Within ωB97M-V//ωB97X-D3(BJ), gaseous WO2H(OiPr) (name: hydrido(isopropoxo)dioxotungsten) is found to have a cation relaxation energy (E_relaxed − E_neutral geometry) of -0.46 eV and an energy of the relaxed anion relative to the anion at the neutral geometry of -0.75 eV. Within ωB97M-V//ωB97X-D3(BJ), the gas-phase reaction Al(CH3CH(CH3)O)(CH3)2 + HOSiH2OSiH2OH → Al(OSiH2OSiH2OH)(CH3CH(CH3)O)(CH3) + CH4 (second reactant: a molecular model of a pair of neighbouring silanols; surface modeled: silica) (remark: not checked against measurements; a proton relay through the neighboring OH wasn't searched, and can be far lower) is found to have a Δ‡H at 298 K (singlet PES, referenced to separated reactants) of -55.7 kJ/mol. the CH3CH2C(O)CHCHCHCH* + O* → CH3CH2C(O)CCHCHCH* + OH* step on the (0001) surface of Co was studied in RPBE//rev-vdW-DF2 (remark: not checked against measurements), where its surface reaction energy ΔE, each adsorbate in its own cell equals 0.21 eV. Tetrakis(dimethylamido)titanium adsorbed on a full inhibitor layer of (dimethylamino)trimethylsilane (bound by SiMe3(NMe2) → SiC5H14N* + ½ H2; 1.9 per nm²), less one molecule per cell, on clean Ru(0001) (in-plane cell area 1.57 nm²) was studied in transition-state theory on rev-vdW-DF2//r2SCAN+rVV10 (remark: not checked against measurements; with estimated vibrations), where its Arrhenius activation energy E_a,des for desorption of the intact molecule, T = 250 °C equals 1.41 eV, its log10(k_des/s⁻¹) for molecular desorption at 150 °C equals 7.0, its log10(k_des/s⁻¹) for molecular desorption at 250 °C equals 10.2 and its log10(k_des/s⁻¹) for molecular desorption at 350 °C equals 12.4.